Formula	Space group	Case	Functional	Result
Hg3(BH4)2Te2	I2_13, no. 199	-	r2SCAN+rVV10	mass density 6.29 g/cc; cohesive energy Ec 2.53 eV atom⁻¹
V2GaSn	F-43m, no. 216	-	DFT-r2SCAN	formation energy 0.27 eV atom⁻¹
RbTlI4	Pnna, no. 52	start: r²SCAN	derived from DFT (r2SCAN)	r²SCAN bandgap before the G₀W₀ correction 1.75 eV
Cs4KS5	Cm	-	DFT-r2SCAN	mass density 2.89 g/cc; decomposition energy (negative if stable) 57 meV atom⁻¹; cohesive energy Ec 2.90 eV atom⁻¹
hausmannite (Mn3O4)	-	-	r2SCAN+U	shear modulus G 50 GPa; elastic modulus 134 GPa
Nb2Fe3Co	R-3m, no. 166	-	DFT-r2SCAN	shear modulus G 91 GPa; elastic modulus 232 GPa
CuAlSn2O6	C2/m	-	r2SCAN+rVV10	magnetic moment 0.00 μB/atom
Ru2CuSn	Pm, no. 6	-	DFT-r2SCAN	formation energy 0.02 eV atom⁻¹
B4C	Cmc21	-	DFT-r2SCAN	magnetic moment 0.00 μB/atom
BaAuInO4	Pnna	-	PET-MAD, harmonic, on a structure that the potential relaxed and DFT didn't	frequency of the softest zone-centre optic mode with a machine-learning interatomic potential (negative when imaginary) 48 1/cm; ML-potential frequency of the top Gamma-point phonon excluding the LO shift 610 1/cm; minimum phonon frequency over cell-doubling q-points with a machine-learned interatomic potential (negative values denote imaginary frequencies) 35 1/cm; largest imaginary phonon frequency from a machine-learning potential (given as negative, 0 if none) 0 1/cm; MLIP maximum phonon frequency 620 1/cm; average phonon frequency from a machine-learning interatomic potential 296 1/cm
BaFe2GeSe6	I222, no. 23	-	DFT-r2SCAN	theoretical direct band gap 1.27 eV
Cs3Eu2F9	P-3m1, no. 164	(0001) face	r2SCAN+rVV10	valence band maximum below the vacuum level 5.77 eV